{"compound": "ordered PbS0.25Se0.75", "space_group": "P-6m2", "method": "DFT (LDA)", "harmonic mean of the directional hole effective masses [m_e]": 0.245}